Simulation summary

At the HSE06@PBE level, O5PbS2 [P21/c] (+1% (001) biaxial strain) shows a computed lowest direct bandgap of 5.069 eV.
At the optB88-vdW level, HgPb6Se8Zn [P2/m] shows a volume of 29.8 Å³ per atom.
According to r2SCAN+SOC, MgSn [R-3m] has an electronic density of states near the Fermi level (within about 0.2 eV) of 0.274 states/eV per atom and a Fermi velocity averaged over the Fermi surface of 13.53 10⁵ m/s.
At the PBE level, Al3GaN4 [R-3m] (+1.5% (11-20) biaxial strain) shows a lattice constant c of 29.01 Å, a D_calc of 4.777 g/cm3, an average distance from each atom to its closest neighbor of 2.062 Å, a distance from aluminum to the closest atom in its first coordination shell of 2.049 Å, a d_max from Al to its first coordination shell of 2.086 Å and a strain along the (11-20) plane normal of -0.426 %.
At the PBE0 level, Mg2O6SiSn [R3] (-1.5% (0001) biaxial strain) shows a computed energy band gap of 6.08 eV.
According to PBE, AgAuNi2 [Pmm2] has a magnetic moment of 0.20 μB/atom.
At the rev-vdW-DF2 level, GeSeSnTe [Pmn21] (remark: doubtful: the gap is so narrow that the bands may be inverted) shows a directional harmonic mean hole mass ⟨1/m_h*⟩⁻¹ of 0.183 m0.
At the PBEsol level, Cd3Hg3Se2Te4 [P3m1] (remark: doubtful) shows an elastic modulus C44 of 12.26 GPa, a Poisson's ratio from the Hill-averaged bulk and shear moduli of 0.375, a longitudinal wave velocity of the polycrystalline aggregate of 2.958 km s⁻¹, a v_t (polycrystal) of 1.322 km s⁻¹ and a θ_D from the mean sound velocity of 139.5 K.